When Mg substituting for Ag in B2 ScAg (Pm-3m) (1 in 16) is calculated with r²SCAN, the near-Fermi-level density of states (DOS, window half-width ≈ 0.4 eV) is 0.849 states/eV per atom.